DFT results

Ag3SeF (P21/c) | r2SCAN meta-GGA | calculated direct gap E$_{g}$^dir: 0.22 eV
GaSn (Pm$\bar{3}$m, No. 221) | r2SCAN meta-GGA | ΔE$_{f}$: 0.2 eV/atom
TiWFe$_{4}$ (F$\bar{4}$3m, No. 216) | r2SCAN meta-GGA | 3d orbital population per Ti atom (occupied states): 2.9 | barycentre of the filled part of the Ti 3d band referenced to the Fermi energy: -1.92 eV | 5d orbital population per W atom (occupied states): 5.1 | barycentre of the filled part of the W 5d band referenced to the Fermi energy: -2.38 eV | 3d orbital population per Fe atom (occupied states): 6.7 | barycentre of the filled part of the Fe 3d band referenced to the Fermi energy: -2.68 eV
HfSn(PO$_{4}$)$_{2}$ (C2/m, No. 12) | r2SCAN meta-GGA | electron effective mass m*: 2.80 m0